First-principles data

formula, space group, functional, ΔE_f [eV atom⁻¹]
AlCuGe₂As₄, I4̄, HSE06, -0.21
Bi₂Rh₆Cs₃As₄, I4/mmm, r²SCAN, -0.59